DFT results

ωB97M-V//r2SCAN+rVV10 gives the reaction Si-H* + Ru(dmbd)(CO)3 → Si-Ru(CO)3(dmbd·H)* (Ru(dmbd)(CO)3 = tricarbonyl(2,3-dimethylbutadiene)ruthenium) on Si0.5Ge0.5(100)-(2×1), with one H on each dimer atom (1.22 nm² cell) (remark: not checked against measurements; one random arrangement of the alloy) a ΔE_r for forming the adsorbed products from the non-interacting reactants of -0.48 eV.

HSE06-D3(BJ)//r2SCAN+rVV10 gives the reaction O-H* + Hf(NMe2)4 → O-Hf(NMe2)3* + HNMe2 (Hf(NMe2)4 = tetrakis(dimethylamido)hafnium) at a full inhibitor layer of benzoic acid (bound by PhCOOH + OH* → C7H5O2* + H2O; 5.0 per nm²), less one molecule per cell, on amorphous HfO2 with 6.7 OH per nm² (1.19 nm² cell) (remark: not checked against measurements; a surface atom is drawn up, over an unknown barrier; includes a rearrangement of the surface; one patch of a glass that a learned potential made; other bonds change too; the inhibitors move aside, over an unknown barrier) an overall energy change of reaction from isolated reactants to isolated products of 0.69 eV.

ωB97M-V//r2SCAN+rVV10 predicts that the reaction O-[C3H9Si]* + Si(NCO)4 → O-Si(NCO)3* + [C3H9Si]NCO at a full inhibitor layer of (dimethylamino)trimethylsilane (bound by SiMe3(NMe2) + H* → SiC3H9* + C2H7N; 2.8 per nm²) on non-crystalline SiO2 with 4.1 surface OH groups per square nanometer (1.45 nm² cell) (remark: not checked against measurements; one patch of a glass that a learned potential made; the slab has a lower form) has a ΔE_r for forming the adsorbed products from the non-interacting reactants of -0.82 eV.

HSE06-D3(BJ)//r2SCAN+rVV10 gives the reaction N-H* + MoCl5 → N-MoCl4* + HCl at a full inhibitor layer of butanethiol (bound by BuSH + NH2* → C4H9S* + NH3; 3.4 per nm²), less one molecule per cell, on Si(100)-(2×1), with one NH2 and one H on each dimer, and every NH2 on the same side of the row (1.18 nm² cell) (remark: not checked against measurements) a ΔE_r for forming the adsorbed products from the non-interacting reactants of -0.67 eV and an overall energy change of reaction from isolated reactants to isolated products of -0.35 eV.